DFT results

a vacant Si site near the boundary between SiO₂ and a Si(111) substrate (4.7 Å from interface 2 into the Si, bonded to 4 Si atoms) was studied in TASK (remark: one site in one model; one charge is only metastable; the same calculation in HSE06 missed its lab check), where its energy of the +1/0 charge transition level above the valence-band maximum of silicon equals -0.33 eV and its energy of the -1/-2 charge transition level above the valence-band maximum of silicon equals 1.26 eV.
interstitial H in the HfSiO₄/Si(001) interface region (HfSiO₄ on the lower Si(001) face, interface 2, 7.9 Å into the Si, bonded to 2 Si for q = +1, to 1 Si for q = -1) was studied in HISS (remark: one site in one model; the same calculation in HSE06 missed its lab check), where its energy of the +1/-1 charge transition level above the valence-band maximum of silicon equals 1.07 eV.
A Si dangling bond (backed by three Si, a model of the Pb1 centre) with added S near the interface of Si₄O₅N₂ on a Si(001) substrate (1.1 Å on the silicon side of interface no. 2) was studied in HSE06 (remark: one site in one model; a lower structure may be missing; the passivant also bonds to other atoms; this method missed its lab check), where its energy of the +1/0 charge transition level above the valence-band maximum of silicon equals 0.59 eV and its energy of the 0/-1 charge transition level above the valence-band maximum of silicon equals 0.83 eV.